Computed values

According to PBEsol, a P_S center (8-fold site) in NpS2 [P4/nmm, no. 129] (substitution level 1/16) has a substitution energy of -0.2 eV.